Simulation summary

compound & system & functional & remark & mean NN distance d_NN of Ru [Å] & shortest distance from Ru to an atom in its first coordination shell [Å] & largest first-shell Ru–neighbor separation [Å] & shift of Ru away from its nominal lattice site [Å] & average nearest-neighbor distance of the replaced atom in the undoped crystal [Å] & average relative lattice constant change expected on relaxing the supercell [%] \\
\hline
2H-stacked MoTe₂ (P63/mmc) in which ruthenium substitutes for 4.17% of the molybdenum atoms (impurity density 5.4×10²⁰ cm⁻³) & bulk layered crystal, periodic array of neutral dopants, at the undoped r2SCAN+rVV10 lattice, site symmetry mm2 & r2SCAN+rVV10 & not checked against measurements; another form is close in energy, and other methods may prefer it & 2.668 & 2.590 & 2.707 & 0.33 & 2.722 & 0.027 \\